Q: What does PBE give for a neutral Ta vacancy in TaWS4 in P-6m2 (24-atom cell, from the pure elements) (remark: doubtful: it includes the strain energy of another functional's geometry)?
A: The formation energy E_f is 5.3 eV.